crystal; case; theory; remark; quadrupole coupling C_Q of ⁷¹Ga [MHz]; field-gradient asymmetry η
amorphous InGaZnO4; "Ga atom (bonded to 4 O; 3.42 Å from the defect) at an O vacancy holding one H (charge +1; as H on metal; the missing O was bonded to 2 In and 1 Zn; nearest metals In at 2.1 Å, In at 2.1 Å, Zn at 2.3 Å, Ga at 2.9 Å and Zn at 3.1 Å)"; DFT (r2SCAN); "such values missed their lab check; a learned potential made the glass; the structure isn't a minimum in HSE06"; -19.6; 0.74